DFT results

- HfZr4C2N3 [R3m], at 8 GPa: DFT-LDA density of states within about 0.2 eV of the Fermi level 0.237 states/eV per atom
- NiAgSn2Al2 [P-6m2]: r2SCAN meta-GGA density of states within about 0.2 eV of the Fermi level 0.333 states/eV per atom
- ZrWC2 [P-6m2], (0001) biaxial strain, ε = +1%: revPBE density of states within about 0.2 eV of the Fermi level 0.664 states/eV per atom, mean Fermi velocity 2.903 10⁵ m/s, energy relative to the unstrained cell 3.887 meV/atom, mean in-plane stress, positive in tension 5.488 GPa
- MoReTe4 [Cm]: r2SCAN+rVV10 density of states within about 0.2 eV of the Fermi level 0.403 states/eV per atom
- RbLaCuO3 [Imm2]: DFT (PBEsol) density of states within about 0.2 eV of the Fermi level 0.154 states/eV per atom
- FePt2Ni [P4/mmm]: DFT (PBEsol) density of states within about 0.2 eV of the Fermi level 0.869 states/eV per atom, mean Fermi velocity 3.492 10⁵ m/s, spin polarisation near the Fermi level -53.65 %, largest spin moment on one atom 3.105 μB
- Pb2SiC [Pmm2], uniaxial strain ε = -1.2% along [001]: rev-vdW-DF2 density of states within about 0.2 eV of the Fermi level 0.350 states/eV per atom, mean Fermi velocity 8.573 10⁵ m/s, uniaxial stress, positive in tension -0.332 GPa
- NiSi2 [Fm-3m], 3 GPa: PW91 density of states within about 0.2 eV of the Fermi level 0.298 states/eV per atom, mean Fermi velocity 6.789 10⁵ m/s